Within r2SCAN on HSE06 geometries, As on Si's site next to Ge on Si's site in alpha-quartz SiO2 (space group P3221) (charge 0, spin 1/2, about C1 symmetry, nucleus: O with 2 Si at 1.60 Å, 4.22 Å from the atom with the most spin) (remark: this charge is never the stable one) is found to have an eQV_zz/h at the ¹⁷O nucleus of -4.79 MHz and a spin density integrated over the atom's Voronoi cell of 0.013 electrons. C in an interstitial position in monoclinic hafnia (charge +3, spin 1/2, about C1 symmetry, nucleus: O with 4 Hf at 2.10 to 2.26 Å, 3.01 Å from the atom with the most spin) was studied in r2SCAN on HSE06 geometries (remark: this charge is never the stable one), where its eQV_zz/h at the ¹⁷O nucleus equals -0.72 MHz and its spin density integrated over the atom's Voronoi cell equals 0.018 electrons.